{"compound": "Ba2MnTiO6", "space_group": "R-3m", "method": "r²SCAN+U", "volume [Å³ per atom]": 13}